First-principles data

When oxygen vacancy point defect in non-crystalline InGaZnO₄ (mean over sites) is calculated with HSE06 (remark: a learned potential made the glass; not checked against measurements; the RPA puts such levels lower in energy; some of its traps are shallow in r2SCAN, and may ionise in a larger cell), the E_CBM - E(+2/0) is -0.15 eV.